First-principles data

orthorhombic Cd$_{2}$Sn$_{2}$S$_{2}$TeSe [Pmm2]; GGA-PBEsol; enthalpy of mixing ΔH$_{mix}$ from the Pmmn end members SnCdSSe and SnCdSTe 8.271 meV atom⁻¹